Hg3Bi4Sb2 (space group P-1) by r²SCAN+rVV10, for the best-conducting or the mean polarisation → energy of the lowest plasmon for the best-conducting or the mean polarisation 11.78 eV
Hf₅Sn₄ (space group P6₃/mcm, #193) by r²SCAN, for the best-conducting or the mean polarisation (remark: above a zero of ε1 at 1.39 eV that is too damped to count) → energy of the lowest plasmon for the best-conducting or the mean polarisation 16.63 eV